Cu2NiBa in R-3m by DFT-PBEsol → lowest optical phonon at the zone centre (negative if imaginary) 49.12 cm⁻¹
TaNb5P6 in Amm2 by PET-OMat-S (machine-learned potential) → lowest optical phonon at the zone centre (negative if imaginary) 109.3 cm⁻¹
tungsten disulphide, sheet, strained -0.5% along both in-plane axes by WC → lowest optical phonon at the zone centre (negative if imaginary) 294.0 cm⁻¹
C7H3F2Bi in P21/m by rVV10 → lowest optical phonon at the zone centre (negative if imaginary) -30.28 cm⁻¹
Ba2AgLiTe2F2 in P-4m2 by PET-MAD-S 1.6 (machine-learned potential) → lowest optical phonon at the zone centre (negative if imaginary) 53.12 cm⁻¹
V2Li2Se3S in P3m1 by PET-OMAD-S (machine-learned potential) → lowest optical phonon at the zone centre (negative if imaginary) 56.21 cm⁻¹
In2Pd in Fm-3m by PET-OMat-S (machine-learned potential) → lowest optical phonon at the zone centre (negative if imaginary) 120.5 cm⁻¹
Zn2Pt2Sc in P4/mmm by DFT-r2SCAN → lowest optical phonon at the zone centre (negative if imaginary) 66.52 cm⁻¹